We ran spin-polarized r2SCAN+rVV10 on geometries relaxed without spin on a ferroelectric Pca2_1 Hf$_{0.5}$Zr$_{0.5}$O$_{2}$(001) film sandwiched between O-terminated RuO$_{2}$(100) electrodes under short-circuit conditions (10 cation planes thick, ordered alloy, rutile RuO2 strained to fit the film, abrupt single-domain model, polarization counted from cubic fluorite) (remark: the same calculation in r2SCAN+rVV10 missed its lab check; sensitive to spin; includes any change in the interface's bonding) and found that its change in the electron barrier on polarization switching (pointing away from the electrode minus toward it) is 1.75 eV.

We ran RPBE on r2SCAN+rVV10 geometries on a ferroelectric Pca2_1 Hf$_{0.5}$Zr$_{0.5}$O$_{2}$(001) film sandwiched between Ta-terminated TaN(111) electrodes under short-circuit conditions (8 cation planes thick, ordered alloy, rock-salt TaN strained to fit the film, abrupt single-domain model, polarization counted from cubic fluorite, with 1/2 O removed and 1/2 F added for each outermost cation at its top interface, at the bottom electrode) (remark: the same calculation in r2SCAN+rVV10 missed its lab check; an electrode reconstructed; includes any change in the interface's bonding) and found that its change in the electron barrier on polarization switching (pointing away from the electrode minus toward it) is -0.85 eV.

We ran r2SCAN+rVV10 on a shorted capacitor of wurtzite AlN (0001) between Ni(001) electrodes (8 cation planes thick, fcc Ni strained to fit the film, abrupt single-domain model) (remark: this method missed its lab check; the electrode is strained by up to 5.8%; includes any change in the interface's bonding) and found that its change in the electron barrier on polarization switching (pointing away from the electrode minus toward it) is -0.11 eV and its effective screening length is -0.004 Å.

When a shorted capacitor of polar (Pca21) Hf0.5Zr0.5O2 (001) between Ti-ended TiN(111) electrodes (8 cation planes thick, ordered alloy, rock-salt TiN strained to fit the film, abrupt single-domain model, polarization counted from cubic fluorite, with W in place of the metal of the electrode's first plane at its top interface, at the bottom electrode) is calculated with spin-polarized r2SCAN+rVV10 on geometries relaxed without spin (remark: the same calculation in r2SCAN+rVV10 missed its lab check; includes any change in the interface's bonding), the change in the electron barrier on polarization switching (pointing away from the electrode minus toward it) is 0.57 eV.

When a shorted capacitor of polar (Pca21) ZrO2 (001) between V-ended VN(111) electrodes (8 cation planes thick, rock-salt VN strained to fit the film, abrupt single-domain model, polarization counted from cubic fluorite) is calculated with PBEsol on r2SCAN+rVV10 geometries (remark: the same calculation in r2SCAN+rVV10 missed its lab check; the electrode is strained by up to 5.0%; includes any change in the interface's bonding), the change in the electron barrier on polarization switching (pointing away from the electrode minus toward it) is -0.37 eV.

When a short-circuited Rh(111)/Hf$_{0.5}$Zr$_{0.5}$O$_{2}$(001)/Rh(111) capacitor with a polar Pca2_1 film (8 cation planes thick, ordered alloy, fcc Rh strained to fit the film, abrupt single-domain model, polarization counted from cubic fluorite) is calculated with PBEsol with a finer k-mesh on r2SCAN+rVV10 geometries (remark: the same calculation in r2SCAN+rVV10 missed its lab check; the electrode is strained by up to 5.4%; includes any change in the interface's bonding), the change in the electron barrier on polarization switching (pointing away from the electrode minus toward it) is -0.54 eV.

We ran PBEsol on r2SCAN+rVV10 geometries on a shorted capacitor of polar (Pca21) ZrO2 (001) between Ti-ended TiN(111) electrodes (8 cation planes thick, rock-salt TiN strained to fit the film, abrupt single-domain model, polarization counted from cubic fluorite, with 1/2 F added for each outermost cation at its top interface, at the top electrode) (remark: the same calculation in r2SCAN+rVV10 missed its lab check; a band edge is near the Fermi level in r2SCAN+rVV10, so carriers may spill into the film; electrons in the film probably pin an interface's barrier; includes any change in the interface's bonding) and found that its change in the electron barrier on polarization switching (pointing away from the electrode minus toward it) is -0.08 eV.

We ran TASK on r2SCAN+rVV10 geometries on a parallel-plate capacitor of wurtzite-type Al$_{0.86}$B$_{0.14}$N(0001) with both Mo(111) plates grounded (8 cation planes thick, ordered alloy with zigzag chains of the rarer cation, bcc Mo strained to fit the film, abrupt single-domain model) (remark: the same calculation in r2SCAN+rVV10 missed its lab check; includes any change in the interface's bonding) and found that its change in the electron barrier on polarization switching (pointing away from the electrode minus toward it) is 0.90 eV.

We ran RPBE on r2SCAN+rVV10 geometries on a shorted capacitor of polar (Pca21) Hf0.5Zr0.5O2 (001) between Ni(001) electrodes (10 cation planes thick, ordered alloy, fcc Ni strained to fit the film, abrupt single-domain model, polarization counted from cubic fluorite) (remark: the same calculation in r2SCAN+rVV10 missed its lab check; includes any change in the interface's bonding) and found that its change in the electron barrier on polarization switching (pointing away from the electrode minus toward it) is -0.47 eV.

We ran TASK on r2SCAN+rVV10 geometries on a shorted metal/Al$_{0.67}$Sc$_{0.33}$N/metal structure ((0001)-oriented wurtzite film, Ru(0001) electrodes) (8 cation planes thick, ordered alloy with zigzag chains of the rarer cation, hcp Ru strained to fit the film, abrupt single-domain model, with 1/3 N removed for each outermost cation at its top interface, at the top electrode) (remark: the same calculation in r2SCAN+rVV10 missed its lab check; includes any change in the interface's bonding) and found that its change in the electron barrier on polarization switching (pointing away from the electrode minus toward it) is 0.53 eV.

When a metal–ferroelectric–metal stack (P4mm PbZr$_{0.5}$Ti$_{0.5}$O$_{3}$ (001) film, TiC (001) electrodes, short-circuited) (16 cation planes thick, ending in (Zr,Ti)O2 below and PbO above, ordered alloy, rock-salt TiC strained to fit the film, abrupt single-domain model, at the top electrode) is calculated with r2SCAN+rVV10 (remark: this method missed its lab check; the electrode is strained by up to 7.7%; carriers spilled into the film in r2SCAN+rVV10, so barriers and fields reflect a pinned band edge, not the interface; includes any change in the interface's bonding), the change in the electron barrier on polarization switching (pointing away from the electrode minus toward it) is 1.71 eV and the effective screening length is 0.106 Å.

When a shorted capacitor of wurtzite AlN (0001) on Pt(111) and under Ti-ended TiN(111) (8 cation planes thick, fcc Pt and rock-salt TiN strained to fit the film, abrupt single-domain model, at the top electrode) is calculated with TASK on r2SCAN+rVV10 geometries (remark: the same calculation in r2SCAN+rVV10 missed its lab check; an electrode reconstructed; includes any change in the interface's bonding), the change in the electron barrier on polarization switching (pointing away from the electrode minus toward it) is -0.61 eV.

We ran r2SCAN+rVV10 on a shorted metal/Zn$_{0.67}$Mg$_{0.33}$O/metal structure ((0001)-oriented wurtzite film, Ti(0001) electrodes) (8 cation planes thick, ordered alloy with zigzag chains of the rarer cation, hcp Ti strained to fit the film, single domain) (remark: this method missed its lab check; an electrode reconstructed; an interface reacted; a band edge is near the Fermi level in r2SCAN+rVV10, so carriers may spill into the film; includes any change in the interface's bonding) and found that its change in the electron barrier on polarization switching (pointing away from the electrode minus toward it) is -0.26 eV and its effective screening length is -0.014 Å.

We ran spin-polarized r2SCAN+rVV10 on geometries relaxed without spin on a parallel-plate capacitor of wurtzite-type Al$_{0.67}$Sc$_{0.33}$N(0001) with both Pt(111) plates grounded (8 cation planes thick, ordered alloy with zigzag chains of the rarer cation, fcc Pt strained to fit the film, abrupt single-domain model, with 1 N removed and 1 O added for each outermost cation at its top interface, at the top electrode) (remark: the same calculation in r2SCAN+rVV10 missed its lab check; a band edge is near the Fermi level in r2SCAN+rVV10, so carriers may spill into the film; includes any change in the interface's bonding) and found that its change in the electron barrier on polarization switching (pointing away from the electrode minus toward it) is 1.89 eV.

When a hexagonal wurtzite ZnO(0001) slab between the V-terminated (111) surfaces of two VN electrodes shorted together (8 cation planes thick, rock-salt VN strained to fit the film, single domain) is calculated with spin-polarized r2SCAN+rVV10 on geometries relaxed without spin (remark: the same calculation in r2SCAN+rVV10 missed its lab check; an electrode reconstructed; an interface reacted; carriers spilled into the film in r2SCAN+rVV10, so barriers and fields reflect a pinned band edge, not the interface; includes any change in the interface's bonding), the change in the electron barrier on polarization switching (pointing away from the electrode minus toward it) is -1.28 eV.

We ran r2SCAN+rVV10 on ferroelectric orthorhombic (Pca2_1) Hf$_{0.5}$Zr$_{0.5}$O$_{2}$(111) sandwiched between short-circuited Ir(111) electrodes (6 cation planes thick, ordered alloy, fcc Ir strained to fit the film, abrupt single-domain model, polarization counted from cubic fluorite, with 1/2 O removed and 1/2 N added for each outermost cation at its top interface, at the top electrode) (remark: this method missed its lab check; includes any change in the interface's bonding) and found that its change in the electron barrier on polarization switching (pointing away from the electrode minus toward it) is 0.25 eV and its effective screening length is 0.036 Å.